Computed values

1. mullite-type Al4Bi2O9, Ag_{Al} center (4-fold site), on 1 of 8 sublattice sites: SOGGA energy of substitution 9.01 eV
2. Mg5Zn2In in Fmmm, neutral O interstitial, 32-atom cell: DFT (PBEsol) density of states N(E) averaged over approximately EF ± 0.4 eV 0.372 states/eV per atom